Simulation summary

Compound; Symmetry; Functional; Remark; Formation energy per atom [eV/atom]
orthorhombic ordered W0.5Mo1.5Nb; Cmmm; PET-OMat-S (machine-learned potential); -; -0.05
Ti3AlN2 MAX phase; -; DFT-LDA; doubtful: it includes the strain energy of another functional's geometry; -1.73
Sc4Ga3Si5; Cm; GGA-PBEsol; -; -0.54
tetragonal ordered Ge0.5Sn0.5S2; I-4; PET-MAD-S 1.6 (machine-learned potential); -; -0.44
cubic SrMgAlNbO6; F-43m; SevenNet-0 (machine-learned potential); -; -2.67
orthorhombic KNa2AuSe2; Pnnm; WC; doubtful: it relaxed to a cell whose proportions differ from the given one's by over 8%; -0.85
trigonal KScS2; P-3m1; GGA-PBEsol; -; -1.77
hexagonal YHfPt4Al2; P-6m2; DFT-LDA; doubtful: it includes the strain energy of another functional's geometry; -1.16